CH₃O on acac-precovered Rh(111) (1.3 acac/nm²), 1.57 nm² cell, acac: acetylacetonate by optB88-vdW//rev-vdW-DF2 (remark: the same calculation in rev-vdW-DF2 missed its lab check on clean surfaces; the clean surface's cell may differ in width) → shift in adsorption energy vs. the clean surface (positive if weaker) -0.04 eV
Al3Hf in I4/mmm, free-standing 0.23 nm thick (112) film, D022 structure, 1 atomic layer, 300 K, current along [1-10] by RPBE on rescaled r2SCAN geometries (remark: not checked against measurements; the relaxation wasn't fully converged; functionals differ widely on its moments) → ballistic electrical conductance per unit width with a rigid -0.2 eV shift of the Fermi level 1.51 G₀/nm, ballistic electrical conductance per unit width with a rigid -0.1 eV shift of the Fermi level 1.25 G₀/nm, ballistic electrical conductance per unit width with a rigid +0.1 eV shift of the Fermi level 1.33 G₀/nm, ballistic electrical conductance per unit width with a rigid +0.2 eV shift of the Fermi level 1.30 G₀/nm